DFT results

vdW-DF3-opt2 run on chalcopyrite ZnGeP2 (space group I-42d) finished: ΔHf = -0.22 eV atom⁻¹ [expt.: formation enthalpy = -96.7 kJ/mol]
rVV10 run on wurtzite BeO (space group P63mc) finished: ΔHf = -2.92 eV atom⁻¹ [expt.: formation enthalpy = -609.6 kJ/mol (wurtzite, 298 K)]
B3LYP run on L21 Cu2MnIn finished: ΔHf = -0.06 eV atom⁻¹
vdW-DF-cx run on Ag3PO4 (space group P-43n) finished: ΔHf = -1.07 eV atom⁻¹ [expt.: formation enthalpy = -1005 kJ/mol (298 K)]
r2SCAN0 run on CsSc(SeO3)2 (space group Pnma) finished: ΔHf = -1.90 eV atom⁻¹
PBE run on L21 Fe2MnSi finished: ΔHf = -0.34 eV atom⁻¹
PBE+D3 run on tetragonal LaAu2Ge2 (lanthanum gold germanide) (space group I4/mmm) finished: ΔHf = -0.63 eV atom⁻¹
HSE06+D3 run on orthorhombic Cs2HgSn3Se8 (cesium mercury tin selenide) (space group P212121) finished: ΔHf = -0.71 eV atom⁻¹